the Ge_2Si≡Ge• defect near the interface of SiO2 on unstrained Si0.25Ge0.75(001) (0.5 Å into the Si0.25Ge0.75 from interface 2, total charge 0, reaction: Ge• + HCl → Ge-Cl + H) was studied in RPBE (remark: one path at one site in one model; the released atom ends up bonded, not free; not checked against measurements), where its energy of the final state relative to the neutral dangling bond alone and HCl in the gas equals 0.57 eV.